We ran DFT-r2SCAN on HfZrCu2 (space group Cm) and found that its density is 9.65 g/cm³, its energy above competing phases is 35 meV/atom, its cohesive energy is 5.10 eV/atom and its states at Fermi level is 0.82 per eV per atom.
We ran DFT-r2SCAN on Li7Mn4As6 (space group Pmm2) and found that its density is 3.73 g/cm³, its energy above competing phases is 100 meV/atom, its cohesive energy is 3.02 eV/atom and its states at Fermi level is 0.26 per eV per atom.
We ran DFT-r2SCAN on LuN2Y (space group R-3m, rhombohedral) and found that its density is 8.68 g/cm³, its energy above competing phases is 8 meV/atom and its cohesive energy is 6.51 eV/atom.
We ran r2SCAN+U on O4TiV (space group Pc, monoclinic) and found that its density is 4.47 g/cm³ and its energy above competing phases is 20 meV/atom.
We ran DFT-r2SCAN on BaGaKMgSe4 (space group I-4, tetragonal) and found that its density is 4.19 g/cm³ and its cohesive energy is 3.67 eV/atom.
When Li5Sc4TiRh4TlSn5 (space group I-4) is calculated with DFT-r2SCAN, the density is 7.13 g/cm³, the energy above competing phases is 26 meV/atom and the cohesive energy is 4.14 eV/atom.
When BiGe2O6 (space group P-31m, trigonal) (treated as non-magnetic) is calculated with r2SCAN+rVV10, the density is 7.38 g/cm³ and the cohesive energy is 4.70 eV/atom.
When ZnAl2SiN4 (space group I-4) is calculated with DFT-r2SCAN, the density is 4.10 g/cm³ and the cohesive energy is 5.32 eV/atom.
When CdSb4Sn2Zn (space group I-4, tetragonal) is calculated with r2SCAN+rVV10, the density is 5.73 g/cm³, the energy above competing phases is 4 meV/atom and the cohesive energy is 2.70 eV/atom.
When SSnTh (space group P4/nmm, tetragonal) is calculated with r2SCAN+rVV10, the density is 8.60 g/cm³, the energy above competing phases is -60 meV/atom, the cohesive energy is 5.84 eV/atom and the states at Fermi level is 0.34 per eV per atom.
When Ba2SrAu2Al2O5 (space group I4/mmm) is calculated with DFT-r2SCAN, the density is 7.64 g/cm³, the energy above competing phases is 141 meV/atom and the cohesive energy is 5.34 eV/atom.
We ran DFT-r2SCAN on monocalcium aluminate (space group R3m, rhombohedral) and found that its density is 1.97 g/cm³, its energy above competing phases is 164 meV/atom and its cohesive energy is 6.11 eV/atom. Measurements on CaAl2O4 (monoclinic, P21/c) find a density of 2.98 g/cm³ (298 K).
We ran r2SCAN+U on orthorhombic lanthanum titanium trioxide (space group Pnma, orthorhombic) and found that its density is 6.18 g/cm³ and its energy above competing phases is -69 meV/atom.
We ran r2SCAN+D4 on I4Nb2S3 (space group C2, monoclinic) and found that its density is 3.90 g/cm³ and its energy above competing phases is 156 meV/atom.
When nickel(II) sulfide (space group F-43m, cubic) is calculated with DFT-r2SCAN, the density is 4.82 g/cm³, the energy above competing phases is 78 meV/atom, the cohesive energy is 4.19 eV/atom and the states at Fermi level is 0.96 per eV per atom. In experiments on NiS (millerite, R3m), the cohesive energy is 4.12 eV per atom. In experiments on NiS (phase not stated), the density is 5500 kg/m³.
When SrCaSn2O6 (space group R-3) is calculated with DFT-r2SCAN, the density is 5.46 g/cm³, the energy above competing phases is 47 meV/atom and the cohesive energy is 5.19 eV/atom.